Calculated properties

S at the symmetric tilt GB in hcp Ru with boundary plane (11-24) and tilt axis [1-100] (1.55 solute atoms/nm²) was studied in PBEsol (remark: the same calculation in r2SCAN missed its lab check), where its segregation energy at the most favorable segregation site, referenced to the lowest-energy bulk Ru site (negative means segregation is favorable) equals -2.51 eV.